First-principles data

the reaction cyclo[CH2CH2CH2CH2CH]* → cyclo[CH2CH2CH2CHCH]* + H* on Al-terminated γ-TiAl(110) was studied in harmonic transition-state theory on optB88-vdW//rev-vdW-DF2 (remark: the same calculation in rev-vdW-DF2 missed its lab check on barriers), where its log10(kf/s⁻¹) at 200 °C equals 4.8, its log10(kf/s⁻¹) at 300 °C equals 6.2, its log10(kf/s⁻¹) at 400 °C equals 7.2 and its log₁₀(k_−1/s⁻¹), reverse step, per site with θ = 1 for each reacting adsorbate, T = 300 °C equals 3.5.
the reaction Ti(C6H6)2* → Ti(cyclo[CCHCHCHCHCH])(C6H6)* + H* on Al-terminated Al3Ti(110) was studied in harmonic transition-state theory on optB88-vdW//rev-vdW-DF2 (remark: the same calculation in rev-vdW-DF2 missed its lab check on barriers; the barrier may be too low, as DFT didn't follow the whole path), where its log10(kf/s⁻¹) at 200 °C equals 6.1, its log10(kf/s⁻¹) at 300 °C equals 7.2, its log10(kf/s⁻¹) at 400 °C equals 7.9, its log₁₀(k_−1/s⁻¹), reverse step, per site with θ = 1 for each reacting adsorbate, T = 300 °C equals 3.0 and its log₁₀ of the surface reaction probability per collision from the gas phase at 300 °C equals -2.6.